Calculations on the (010) surface of MgAu2 (Cmcm) (ending in half a plane of Au over Au and, on the other side, ending in half a plane of Au over Mg) with DFT (r2SCAN) yield a mean surface energy of 1.13 J/m² and a mean tensile surface stress averaged over directions of 0.9 N/m.
Calculations on Mg migration by the vacancy mechanism in InP (F-43m) (zinc-blende, on In's site, paired with a vacancy of In, charge -4) with DFT (r2SCAN) (remark: The guest and the vacancy have formal charges of one sign, so they may repel, and be kept together only by the definition; In r2SCAN a form with the empty site further from the guest, or the host further rearranged, lies up to 0.2 eV below the lowest compact form) yield a migration barrier (in all three dimensions) of 1.62 eV and a top of the highest hop in which the guest moves of 1.23 eV.
Calculations on an oxygen interstitial (O_i) in Hf3ZrO8 (P-1) with r2SCAN with HSE06 band edges yield a transition level above valence band (+2/+1) of 0.67 eV, a transition level below conduction band (+2/+1) of 4.85 eV, a transition level above valence band (+1/0) of 0.99 eV, a transition level below conduction band (+1/0) of 4.52 eV, a transition level above valence band (0/-2) of 2.29 eV and a transition level below conduction band (0/-2) of 3.22 eV.
Calculations on a (10-11)-oriented Hf3NbC2N2 surface (R-3m) (N termination above Hf) with DFT (r2SCAN) yield a work function of 4.4 eV.